formula  symmetry  system  method  result
Sr2CoZnO2S2  P3m1  -  WC  maximum site-projected spin moment 2.250 μ_B
Mg₂MoInO₆  No. 146  +2% biaxial (0001) strain at constant perpendicular cell length  r2SCAN meta-GGA  maximum site-projected spin moment 0.857 μ_B; strain-induced change in total energy 10.35 meV atom⁻¹; average of the two in-plane principal stresses (tension taken as positive) 7.593 GPa